Computed values

Ru2Si [Fm-3m]
functional: MACE-MPA-0 (machine-learned potential)
formation energy per atom: -0.10 eV atom⁻¹

orthorhombic TiRh₅ [Cmmm]
functional: WC
remark: doubtful: it includes the strain energy of another functional's geometry
formation energy per atom: -0.42 eV atom⁻¹

WAl4 [I4/m]
functional: HSE06
calculated energy band gap: 0.00 eV

monoclinic VZnCd₂In₃ [C2/m]
functional: PBEsol
formation energy per atom: 0.12 eV atom⁻¹

trigonal Na₂SnF₆ (sodium hexafluorostannate(IV)) [P-31m]
functional: LDA
calculated min. direct gap: 5.144 eV

tetragonal Mg₄AgAl₃ [P4/mmm]
functional: PET-MAD-S 1.6 (machine-learned potential)
single-crystal elastic constant C44: 35.27 GPa
Hill-averaged Poisson ratio: 0.257
longitudinal wave speed cL in a polycrystal: 5.618 km s⁻¹
transverse wave speed cT in a polycrystalline solid: 3.213 km s⁻¹
elastic-constant Debye temperature TD: 400.7 K

orthorhombic La₆In₂GaGe [F222]
functional: rMS-RPBEl
N(E) within ~0.2 eV of EF: 0.762 states/eV per atom

monoclinic Cd₂Nb₂O₇ (cadmium niobate) [C2/m]
functional: HSE06
calculated energy band gap: 4.90 eV

cubic LuLi₆Se₈ [Fm-3m]
functional: r²SCAN
mean atomic volume: 29.5 A^3/atom

orthorhombic Fe₂PtNi₅ [Cmmm], +0.5% (001) biaxial strain
functional: WC
magnetic moment per atom: 1.20 μ_B/atom

CoNiCu [P3m1]
functional: PBEsol
N(E) within ~0.2 eV of EF: 1.059 states/eV per atom
mean Fermi speed: 3.004 10⁵ m/s
spin polarisation in the vicinity of the Fermi level: -67.24 %
highest spin magnetic moment among all atomic sites: 1.570 μ_B

Pd2CuIn [P4/mmm]
functional: LDA
N(E) within ~0.2 eV of EF: 0.213 states/eV per atom
mean Fermi speed: 6.040 10⁵ m/s

monoclinic PdPt₂BiTe [P2₁/m]
functional: rMS-RPBEl
calculated energy band gap: 0.00 eV

tetragonal PICl₆ [P-42₁m], at 4 GPa
functional: DD-RSH-CAM
calculated min. direct gap: 4.908 eV
median energy of optical transitions: 10.62 eV

orthorhombic NaBa₂Sr₂B₃N₆ [Fmmm], in the NaSr₂Pb₂B₃N₆ lattice
functional: PBEsol
conduction-band effective mass: 0.38 m_0

cubic Ag₄SnBi [F-43m]
functional: r2SCAN+SOC
mean atomic volume: 21.2 A^3/atom